First-principles data

Task: estimate the HSEsol result for AgBiSe2 [P-3m1].
Answer: computed smallest direct gap 1.31 eV, mass density 8.12 g/cc and E_hull (compound itself excluded from the hull) 22 meV atom⁻¹
Experiment gives AgBiSe2 (room-temperature phase, hexagonal, P-3m1) a density of 7.94 g/cm³ (298 K, X-ray).

Task: estimate the hybrid DFT (HSE06) result for MnCr2S4 [C2/m].
Answer: computed smallest direct gap 1.89 eV

Q: What does hybrid DFT (HSE06) give for Tl2ScInSe4 [I-42m]?
A: The computed smallest direct gap is 1.39 eV.

Q: What does DFT (r2SCAN) give for LiNiI3 [R3c]?
A: The computed smallest direct gap is 1.36 eV.

Q: What does hybrid DFT (HSE06) give for LiSiON [Pmn2_1]?
A: The computed smallest direct gap is 6.90 eV.

Task: estimate the hybrid DFT (HSE06) result for Cs2HgCl2 [P4/nmm].
Answer: computed smallest direct gap 2.34 eV

Q: What does DFT (r2SCAN) give for La2YMn3P3O3 [Cmme]?
A: The computed smallest direct gap is 0.95 eV.

Task: estimate the hybrid DFT (HSE06) result for CoTeBr [C2/m].
Answer: computed smallest direct gap 1.80 eV